crystal, symmetry, case, functional, remark, me* [m_0]
Cs2SnCl3Br, I4mm, -, DFT (PBEsol), -, 0.24
Hf2Zr2SnS10, C2/m, -, DFT (r2SCAN), -, 0.63
Au2AsPO8, C2, -, DFT (r2SCAN), doubtful, 2.92
Ge2Bi3SbTe8, Cm, -, r2SCAN+rVV10, doubtful, 0.20
ordered IrSbTe0.25S0.75, R3, -, DFT (r2SCAN), -, 0.63
ordered Hf0.5Zr0.5S1.5Se0.5, C2/m, "nanosheet, 3 layers", DFT (LDA), -, 0.36
VTe2H, R3m, "sheet, 2 layers", HSE06+D3, -, 0.50
CsLiMgS2, I-4m2, -, SCAN+rVV10, -, 0.46
GaAlSe3, C2/m, -, r2SCAN+D3(BJ), doubtful, 0.21
AsS2, C2, -, r2SCAN+D3(BJ)-ATM, -, 1.24
Rb3BiS4, I-43m, -, revTPSS, -, 1.03
AlIn5Ga6O18, P1, -, DFT (PBEsol), -, 0.33
Y4Cu4O4SeS3, I4mm, -, DFT (PBEsol), -, 0.30
Cu2C2N2TeS, Pm, -, DFT (PBEsol), -, 0.57
In2AlGa2P3S3, Pmm2, -, DFT (PBEsol), -, 0.17
ordered In0.75Ga0.25Se, Cm, "nanosheet, 1 layer", r2SCAN+rVV10, -, 0.19